First-principles data

Calculations on NpAl4 (Imma) with PBEsol+SOC (remark: not the ground state) yield a mean density of states in a window of roughly ±0.4 eV centred on E_F of 1.255 states/eV per atom, a maximum local spin moment of 3.157 Bohr magnetons and a maximum absolute m_orb over all atomic sites of 3.037 Bohr magnetons. With r²SCAN, we obtain for Ag2CdSnS2Se2 (P1) an E_form of -0.40 eV/atom. With r²SCAN, we obtain for the (10-10) facet of Y2ZrIr3 (P63/mmc) (9.8 Å thick) a mean density of states in a window of roughly ±0.2 eV centred on E_F of 0.657 states/eV per atom. Calculations on Mn4Rh3AuSb4 (P-43m) with SevenNet-l3i5 (machine-learned potential) yield a Voigt–Reuss–Hill shear modulus of 22.24 GPa, an E_VRH of 62.07 GPa, a highest phonon frequency at q = 0 for the cell used in the calculation of 211.0 cm^-1, an enthalpy of mixing ΔH_mix from the F-43m end members MnRhSb and MnAuSb of -17.12 meV atom⁻¹, a ν_VRH of 0.395 and a polycrystalline longitudinal sound velocity of 3.878 km s⁻¹. Calculations on MgHgZn2S4 (Cm) with GGA-PBEsol yield an average volume per atom of 21.4 Å3/atom. With r²SCAN, we obtain for P substituting for As in BaNi2As2O8 (R-3) (1 in 8) a net spin magnetization integrated over the cell of 16 Bohr magnetons and a maximum local spin moment of 1.691 Bohr magnetons. Calculations on neutral interstitial nitrogen (N(i)) in Ga2Al3N5 (R3m) (40-atom supercell, elemental reference states) with GGA-PBEsol yield a defect formation enthalpy ΔH_f of 4.53 eV. With r²SCAN, we obtain for a silicon dopant on an arsenic site (Si(As)) (site 2 of 2) in In7As4Sb3 (R3) (1 of 8 replaced) a unit cell dimension a of 11.75 Å, a unit cell dimension c of 10.94 Å, a mean distance between the dopant and its 4 nearest neighbours of 2.585 Å and a per-atom volume change ΔV/V_0 of -0.400 %. With optB88-vdW, we obtain for a two-dimensional structure of SnPt3S4Se4 (Cm) (2L) (remark: doubtful) an ionisation energy of 5.92 eV. Calculations on the (100) facet of Y5Bi4Se (I4/m) (19.4 Å thick) with r²SCAN yield a mean nearest-neighbour (NN) spacing of 3.018 Å, a separation of the film's two opposite outermost atomic planes of 19.18 Å and a shortest nearest-neighbor distance of 2.950 Å. With HISS, we obtain for the (11-20) facet of InAl4AsSb4 (R3m) (4.3 Å thick) an ionisation energy of 5.84 eV. Calculations on the (100) facet of V3Co7 (C2/m) (6.2 Å thick) with LDA (remark: doubtful) yield a work function φ of 3.80 eV.